DFT results

| Formula | Space group | experiment | Method | Remark | Result |
|---|---|---|---|---|---|
| MoPt2-type VPt2 | - | - | HSE06+D3 | - | spin moment at the V site 1.39 Bohr magnetons |
| monoclinic NaVSi2O6 | C2/c | - | r²SCAN+U | - | spin moment at the V site 1.52 Bohr magnetons |
| corundum-type vanadium(III) oxide | R-3c | ordered moment 1.2 μB (for V) | optB86b-vdW | - | spin moment at the V site 1.07 Bohr magnetons |
| orthorhombic VOCl (vanadium(III) oxide chloride) | Pmmn | ordered moment 1.48 μB (orthorhombic, for V, 4 K) | revPBE | it relaxed far from the starting structure | spin moment at the V site 1.53 Bohr magnetons |
| V4O7 | P-1 | - | LAK | - | spin moment at the V site 1.41 Bohr magnetons |
| 1T-vanadium diselenide | - | - | BEEF-vdW | - | spin moment at the V site 1.09 Bohr magnetons |
| A15 V3Sn | - | - | AM05 | - | spin moment at the V site 0.00 Bohr magnetons |
| tetragonal V5Si3 (pentavanadium trisilicide) | I4/mcm | - | LDA | - | spin moment at the V site 0.00 Bohr magnetons |
| CdI2-type VCl2 | P-3m1 | - | PBE+D3 | - | spin moment at the V site 2.25 Bohr magnetons |
| D022 vanadium trialuminide | - | - | r²SCAN0 | - | spin moment at the V site 0.00 Bohr magnetons |
| cubic aluminum vanadium sulfide AlV4S8 | F-43m | - | HSEsol | - | spin moment at the V site 1.60 Bohr magnetons |
| monoclinic sodium vanadium oxide NaV2O4 | C2/c | - | rVV10 | - | spin moment at the V site 1.05 Bohr magnetons |
| monoclinic V6O13 (hexavanadium tridecaoxide) | C2/m | - | HSE06+D3 | - | spin moment at the V site 0.80 Bohr magnetons; spin moment at the O site 0.22 Bohr magnetons |
| V2CAs MAX phase | - | - | vdW-DF2 | - | spin moment at the V site 0.00 Bohr magnetons |
| Magnéli phase V5O9 | - | - | revTPSS | - | spin moment at the V site 1.22 Bohr magnetons |
| LaVI5O16 | P21/c | - | r²SCAN0 | - | spin moment at the V site 0.73 Bohr magnetons |